First-principles data

formula, symmetry, system, method, remark, volume [Å³/atom]
CsGeTaS5, "P-1, #2", under 1 GPa, r2SCAN, -, 25.8
Al3Cr, "I4/mmm, #139", "ε_[001] = -2%, uniaxial", LDA, not the ground state, 13.7